First-principles data

HSE06 run on orthorhombic ditantalum pentoxide (Cmmm), under 9 GPa finished: longest Ta bond length in the first coordination shell = 2.172 Å, (V − V0)/V0 = -3.417 %
r²SCAN run on monoclinic indium orthotantalate (C2/m), uniaxially strained by +1.5% along [010] finished: longest Ta bond length in the first coordination shell = 2.256 Å, mean ε_trans = -0.461 %
r²SCAN run on monoclinic Ti2TaNbCu8 (C2/m), -1% (010) biaxial strain finished: longest Ta bond length in the first coordination shell = 2.742 Å, εzz (z normal to the (010) plane) = 0.668 %
r²SCAN run on orthorhombic TaRh2 (Cmcm) finished: longest Ta bond length in the first coordination shell = 3.070 Å
r²SCAN run on orthorhombic HfTaNi4Si4 (Cmmm) finished: longest Ta bond length in the first coordination shell = 3.047 Å
r²SCAN run on baddeleyite-type TaNO, -2% (001) biaxial strain finished: longest Ta bond length in the first coordination shell = 2.181 Å, εzz (z normal to the (001) plane) = 1.552 %